First-principles data

Compound & System & Functional & Remark & Result \\
\hline
ClO⁻-driven aqueous oxidation of Si-H in the Si(OSiH$_3$)(SiH$_3$)$_2$-H model cluster of native silicon oxide & multistep oxidation in 1 M etchant with 3 extra explicit solvent waters & r²SCAN-D4/SMD//B3LYP-D4 & this method missed its lab check; no saddle was found, so a constrained structure stands in for it; in ωB97M-V/SMD it lies below a neighboring minimum, so is no barrier from that side & ΔG of TS1 for Si-O bond formation at 25 °C with respect to the separate reactants 24.6 kJ/mol \\
aqueous-phase scission of the tin–oxygen bond in Sn(OH)$_3$-OSn(OH)$_3$ (a molecular model for SnO$_2$) by H$_3$PO$_4$ & microsolvated with 1 extra explicit H₂O, c(etchant) = 1 mol L⁻¹, new group adds to the metal first & r²SCAN-D4/SMD//B3LYP-D4 & this method missed its lab check; in ωB97M-V/SMD it lies below a neighboring minimum, so is no barrier from that side; includes the metal's uptake of water; the metal may hold too few waters; forms with a further bridge, which can be much lower, were left out & ΔG of TS1 for Sn-O bond formation at 25 °C with respect to the separate reactants -41.8 kJ/mol; Gibbs free energy change from the isolated reactants to transition state 3 (tin–oxygen bond scission) at 25 °C -38.7 kJ/mol \\
aqueous Si-O scission with OH⁻ as the etching species (SiF$_3$-OSiH$_3$ cluster for SiO$_2$) & 2 added explicit waters, c(etchant) = 1 mol/L, along the associative path & ωB97M-V/SMD//B3LYP-D4 & this method missed its lab check; no saddle was found, so a constrained structure stands in for it & ΔG at 25 °C from the separated reactants to the first transition state (Si–O bond formation with hydrogen transfer) 30.3 kJ/mol \\
hydrolytic cleavage of the Si-O bond in aqueous Si(CH$_3$)(OH)$_2$-OSiH$_3$ (a cluster representing a low-k OSG dielectric) & 6 additional explicit water molecules, pure water, associative mechanism & LC-ωPBE-D3(BJ)/SMD//B3LYP-D4 & this method missed its lab check; in ωB97M-V/SMD it lies below a neighboring minimum, so is no barrier from that side & ΔG(separated reactants → TS1) for Si-O formation with 2 H transfers at 25 °C 88.7 kJ/mol \\
the aqueous cleavage of the Si-Ge bond of SiH(GeH3)2-GeH3 (a cluster model of SiGe) by NH2O⁻ & 3 further explicit waters, etchant at 1 mol/L, associative path & ωB97M-V/SMD//B3LYP-D4 & this method missed its lab check; no saddle was found, so a constrained structure stands in for it & ΔG of TS1 for Si-O bond formation at 25 °C with respect to the separate reactants 32.2 kJ/mol; ΔG$_{TS2}$ relative to the free reactants (Si-Ge breaking, T = 25 °C) 31.6 kJ/mol \\
hydrolysis of the Si–O bond in the SiO$_2$ cluster model SiF$_3$-OSiH$_3$ by H2O in aqueous solution & 6 additional explicit water molecules, pure water, associative mechanism & LC-ωPBE-D3(BJ)/SMD//B3LYP-D4 & this method missed its lab check; no saddle was found, so a constrained structure stands in for it & ΔG of TS1 for Si-O bond formation at 25 °C with respect to the separate reactants 25.3 kJ/mol; ΔG of TS3 vs. separated reactants (Si-O bond breaking, 2 H transfers, 25 °C) 27.1 kJ/mol \\
aqueous Si(OH)$_3$-F + H2O reaction (Si-F cleavage) & without additional explicit water molecules, etchant 1 mol L⁻¹, associative route & ωB97M-V/SMD//B3LYP-D4 & this method missed its lab check; in ωB97M-V/SMD it lies below a neighboring minimum, so is no barrier from that side & ΔG of TS1 for Si-O bond formation at 25 °C with respect to the separate reactants 34.1 kJ/mol \\
aqueous-phase scission of the silicon–oxygen bond in Si(OH)$_3$-OSiH$_3$ (a molecular model for SiO$_2$) by H$_3$PO$_4$ & 4 added explicit waters, c(etchant) = 1 mol/L, along the associative path & ωB97M-V/C-PCM//B3LYP-D4 & this method missed its lab check; in ωB97M-V/SMD it lies below a neighboring minimum, so is no barrier from that side & ΔG at 25 °C from the separated reactants to the first transition state (Si–O bond formation with hydrogen transfer) 47.4 kJ/mol \\